When [Zn(C6H18N4)(H2O)2]²⁺(aq) (distorted octahedral, singlet, ligand bound by 4 amine N; ligand, in any protonation state: triethylenetetramine) is calculated with ωB97M-V/SMD//B3LYP-D4 with no outer waters, the IAO-derived charge on the zinc atom is 1.50 e, the intrinsic atomic orbital charge on the triethylenetetramine ligand is 0.40 e, the average net charge per water ligand from IAO population analysis is 0.05 e and the IAO partial charge of the most positively charged hydrogen atom is 0.429 e.

We ran DFT (r2SCAN) on a Zn atom (bonded to 4 O and 1 H; to 4 O without the defect; 1.75 Å from the defect) at an O vacancy with one H 4.2 Å away (charge -1; as H on metal; the missing O was bonded to 1 Ga and 3 Zn; the metals nearest to the vacant site are Zn at 1.4 Å, Zn at 1.4 Å, Zn at 1.6 Å, Zn at 3.4 Å and Zn at 3.4 Å) in amorphous In-Ga-Zn-O (In:Ga:Zn = 1:3:6) (remark: such values missed their lab check; a learned potential made the glass; metals trap two of the electrons, and in HSE06 such forms are almost never as stable as charge +1) and found that its nuclear quadrupole coupling constant C_Q of ⁶⁷Zn is 9.2 MHz and its EFG asymmetry parameter η is 0.64.

We ran DD-PBE0 on the molecular O2 interstitial defect in amorphous GaZnO (Ga/Zn = 5/1) (at a void-edge site hosting molecular O2 (S = 1) at q = 0, neither O coordinated to a metal) (remark: a learned potential made the glass; not checked against measurements, and a related check on crystals missed; one site in one model) and found that its effective electron–electron correlation energy U is 0.03 eV.

When Ba on Hf's site next to Zr on Hf's site in monoclinic HfO2 in P21/c (charge -1, spin 1/2, about C1 symmetry, nucleus: Hf with 7 O at 2.00 to 2.74 Å, 2.74 Å from the atom with the most spin) is calculated with r²SCAN on HSE06 geometries (remark: this charge is never the stable one; the isotropic part lacks core polarization), the A_iso(¹⁷⁷Hf) is -14.7 MHz and the ¹⁷⁷Hf anisotropic hyperfine parameter b (A∥ = a + 2b) is 0.29 MHz.

When an Ir_Ti center in tetragonal PbTiO3 in P4mm is calculated with DD-RSH-CAM (remark: spin-orbit coupling matters here, and is left out; less sure for a partly filled d or f shell), the (2+/+) double donor level above the valence band is 0.51 eV, the (2+/+) double donor level below the conduction band is 3.35 eV, the (+/0) donor level above the valence band is 1.32 eV, the (+/0) donor level below the conduction band is 2.54 eV, the (0/−) acceptor level above the valence band is 1.57 eV and the (0/−) acceptor level below the conduction band is 2.29 eV.

We ran LAK on r²SCAN geometries on a Zn atom (neighbours O at 1.94, 1.98 and 2.03 Å; H at 1.64 Å; nearest metal Zn at 2.87 Å; 1.64 Å from the defect) at an O vacancy holding one H (charge +1; as H on metal; the missing O was bonded to 1 In and 2 Zn; nearest metals Zn at 1.9 Å, Zn at 2.0 Å, In at 2.3 Å, Zn at 2.8 Å and Zn at 3.1 Å) in amorphous In-Ga-Zn-O (In:Ga:Zn = 5:1:6) (remark: such values missed their lab check; a learned potential made the glass; includes a lasting rearrangement of the glass) and found that its nuclear quadrupole coupling constant C_Q of ⁶⁷Zn is 10.4 MHz and its EFG asymmetry parameter η is 0.86.

When a Ti_B center in zincblende BAs (lowest-energy structure taken separately for each charge) is calculated with DFT (r2SCAN) (remark: not checked against measurements), the relaxation volume at charge +1, Fermi level at the top of the valence band is 14.8 Å³, the trace of the relaxation volume tensor for q = +1, E_F at the CBM is 13.7 Å³, the rate of change of the formation energy with equibiaxial tensile strain in (001), charge +1, Fermi level at the top of the valence band is -200 meV/%, the strain derivative of the defect formation energy for uniaxial stress along [110] (tensile strain positive), charge state +1, E_F at the VBM, minimum over defect orientations is -170 meV/% and the maximum strain derivative of the defect formation energy over orientations, uniaxial tension along [110], charge state +1, Fermi level at the VBM is -26 meV/%.

When near-interfacial H_i defect in an a-HfO2/a-Al2O3 stack (5.8 Å from interface 1 in a-HfO2, bonded to 1 O for q = +1 and to 3 Hf for q = -1) is calculated with hybrid DFT (HSE06) (remark: one site in one model; the H stays a proton, with its electrons on the stack's own atoms; this method missed its lab check), the A_iso(177Hf) of the atom with the highest spin population, q = 0 is 198.2 MHz.

We ran r²SCAN ΔSCF on r²SCAN+rVV10 geometries on a Co atom (in C11H10Co2O5; bonded to 4 C, and to Pt of the surface) of the adsorbed product of the step CCTBA → CO* + C11H10Co2O5* (CCTBA dissociates at its Co-C bond) on adsorbate-free Pt(111) (surface coverage 0.94 nm⁻²) (remark: not checked against measurements; the program warned about the relaxation's electronic state; the product may have lower forms; less sure for a transition metal in a compound) and found that its core-level Co 2p3/2 binding-energy shift (relative to Co bonded to 5 C and Co in gaseous CCTBA, after adding the adsorbate-free surface's work function) is -1.95 eV, its initial-state part of the Co 2p3/2 shift (relative to Co bonded to 5 C and Co in gaseous CCTBA, after adding the adsorbate-free surface's work function) is 0.34 eV and its final-state (screening) part of the Co 2p3/2 shift (relative to Co bonded to 5 C and Co in gaseous CCTBA, after adding the adsorbate-free surface's work function) is -2.29 eV.

We ran transition-state theory on r²SCAN+rVV10 on a single Au adatom on Cu(100) under 3% of biaxial tension (remark: not checked against measurements; the prefactor is assumed, and may be tenfold off) and found that its per-path rate constant for adatom exchange with a surface atom at 25 °C is 6.8 s⁻¹, its per-path rate constant for adatom exchange with a surface atom at 100 °C is 1400 s⁻¹, its per-path rate constant for adatom exchange with a surface atom at 250 °C is 600000 s⁻¹ and its per-path rate constant for adatom exchange with a surface atom at 400 °C is 1.7e+07 s⁻¹.

We ran rev-vdW-DF2 on the surface reaction TiCl4_ad → TiCl3_ad + Cl_ad on Al-terminated Al3Ti(110) in the presence of 17.1 coadsorbed H per nm² (1.4 nm² surface supercell) (remark: this method missed its lab check on clean surfaces' barriers; the search may have missed a lower arrangement of the layer; it binds differently on the clean surface) and found that its ΔE_TS relative to the clean surface (gas-phase reference for both) is 0.64 eV.

We ran HSE06-D3(BJ)//r²SCAN+rVV10 on a neutral Be atom on Ga's site in clean GaAs (111)B substrate with the (2×2) surface structure (surface cell area 1.66 nm²) (remark: r2SCAN+rVV10 missed its lab check) and found that its 6th-to-2nd-layer segregation energy, negative when segregation is favoured is -0.04 eV and its ΔE_seg (L6 → L4), <0 favourable is 0.06 eV.

When an In atom (neighbours O at 2.07, 2.07, 2.12, 2.13 and 2.19 Å; nearest metal Zn at 2.92 Å; 2.51 Å from the defect) at interstitial H (charge +1; as a hydroxyl; nearest metals Ga at 2.5 Å, In at 2.5 Å, Ga at 2.8 Å, Zn at 2.9 Å and In at 2.9 Å) in amorphous In-Ga-Zn-O (In:Ga:Zn = 2:1:3) is calculated with HSE06 ΔSCF on r²SCAN geometries (remark: not checked against measurements; a learned potential made the glass; without the cell's charged background, about 0.2 eV higher per unit of positive charge), the XPS chemical shift ΔE_b of the In 3d level relative to its mean in the defect-free film is 0.14 eV.

When Mn_Ga–Cd_Ga in hexagonal GaN (charge 0, spin 3/2, about Cs symmetry, nucleus: Cd with 4 N at 2.16 to 2.26 Å, part of the defect, 3.21 Å from the atom with the most spin) is calculated with hybrid DFT (HSE06) (remark: the isotropic part lacks core polarization), the cadmium-111 principal hyperfine constant smallest in magnitude is -27.1 MHz, the ¹¹¹Cd principal hyperfine coupling of intermediate magnitude is -27.7 MHz and the ¹¹¹Cd principal hyperfine coupling of largest magnitude is -27.7 MHz.

We ran HISS on a Cr_Si center in Si2N2O in Cmc21 (μ_tot(q = +1) = 1 μB, μ_tot(q = 0) = 2 μB) (remark: this method missed its lab check) and found that its (+/0) donor level above the valence band is 0.79 eV and its (+/0) donor level below the conduction band is 6.64 eV.

We ran ωB97X-D3(BJ) on the gas-phase abstraction pathway from Zn(C2H5)2 + CH3 to Zn(C2H4)(C2H5) + CH4 and found that its C–H interatomic distance for the bond that reacts in the first reactant is 1.10 Å, its Mayer bond order of the reacting C-H bond in the first reactant is 0.98, its Hirshfeld stockholder charge of the first reactant's zinc atom is 0.48 e and its q_Hirshfeld(C) at the reaction site in the first reactant is -0.14 e.

When randomly distributed substitutional Co on Ru sites in Ru in P63/mmc (defect-to-lattice-site ratio 12.0:100, initial spin moments aligned parallel, no thermal displacements, directional average, majority and minority spin channels as parallel resistors) is calculated with LDA + Kubo-Greenwood on PBEsol geometries (remark: spin mixing could raise it; functionals differ widely on it), the ρ_0 is 10.5 uOhm cm and the concentration-normalised residual resistivity of the defects is 0.88 μΩ cm per % of sites.

We ran LDA on r²SCAN+rVV10 geometries on Y in place of Ga at the 180° domain wall on (11-20) in wurtzite GaN (the armchair inversion boundary, charge 0, one defect per 114 Å² of wall, wall moving held flat) (remark: not checked against measurements) and found that its migration barrier for the domain-wall step through the defect, easier direction is 1.992 eV, its E_a for the wall step through the defect, harder direction is 1.992 eV, its overall activation energy for the domain wall to cross the defect, easier direction is 2.442 eV, its largest overall uphill energy for the domain wall to get past the defect, harder of the two directions is 2.443 eV and its domain-wall motion barrier without the defect, for the same wall area is 2.277 eV.

We ran G0W0@ωB97X-D3(BJ)//ωB97X-D3(BJ) on gaseous TeBr3 (name: tellurium tribromide) (remark: not checked against measurements) and found that its binding energy of occupied level 13, counted from the highest, with levels of like energy grouped is 19.8 eV, its binding energy of occupied level 14, counted from the highest, with levels of like energy grouped is 20.5 eV, its binding energy of occupied level 15, counted from the highest, with levels of like energy grouped is 23.9 eV and its binding energy of occupied level 16, counted from the highest, with levels of like energy grouped is 25.5 eV.

When a short-circuited CoSi2(001)/Hf0.5Zr0.5O2(001)/CoSi2(001) capacitor with a ferroelectric Pca2_1 film and Si-terminated electrodes (8 cation planes thick, ordered alloy, fluorite-type CoSi2 strained to fit the film, abrupt single-domain model, polarization counted from cubic fluorite, with 1/2 N added for each outermost cation at its top interface, polarized away from the top interface) is calculated with PBEsol with a finer k-mesh on r²SCAN+rVV10 geometries (remark: the same calculation in HSE06 missed its lab check; the electrode is strained by up to 5.1%), the Schottky barrier for electrons Φ_Bn (P away from the contact) is 1.02 eV, the φ_Bn at the interface where P points from the film into the electrode is 1.29 eV, the φ_Bp at the interface where P points from the electrode into the film is 2.99 eV and the p-type SBH (polarization into the interface) is 2.72 eV.

We ran DFT (r2SCAN) on a Zn_Mg center in MgAl2O4 spinel (remark: this charge state isn't settled) and found that its shortest Zn–O bond length, q = +1 is 1.91 Å and its displacement of Zn from the lattice site in charge state +1 is 0.04 Å.

We ran r²SCAN+rVV10//rev-vdW-DF2 on the reaction Ir(acac)(CO)2* → Ir(CH3C(O)CC(CH3)O)(CO)2* + H* on Ir(111) precovered with 11.2 Al per nm² (1.61 nm² cell, acac: acetylacetonate) (remark: the same calculation in rev-vdW-DF2 missed its lab check on clean surfaces' barriers; the barrier may be far too high, as the path may not begin at the reactant's lowest pose; the surface itself rearranges; the search may have missed a lower arrangement of the layer; the barrier may be too low, as DFT didn't follow the whole path; it binds differently on the clean surface) and found that its ΔE_TS relative to the clean surface (gas-phase reference for both) is -0.53 eV.

We ran hybrid DFT (HSE06) on a Ga dangling bond back-bonded to three N atoms near the interface of Si3N4 on the polar faces of Al0.25Ga0.75N (0.6 Å into the Al0.25Ga0.75N from interface 1, the metal face, (0001), of Al0.25Ga0.75N against Si3N4, total charge 0, reaction: Ga• + H2 → Ga-H + H) (remark: one path at one site in one model; an end point may not be fully relaxed; not checked against measurements) and found that its reaction energy from isolated reactants to isolated products is 1.05 eV.

When an O atom (bonded to W, and to Rh of the surface) of intact adsorbed WOCl4 on adsorbate-free Rh(111) (surface coverage 1.01 nm⁻²) is calculated with PBEsol ΔSCF on r²SCAN+rVV10 geometries (remark: its lab check passed, but had no case like this; partly dissociated, with a bond stretched by over 18%; at best metastable, as a reacted form is lower), the O 1s binding energy (referenced to the Fermi level, calibrated to one measured line) is 530.71 eV.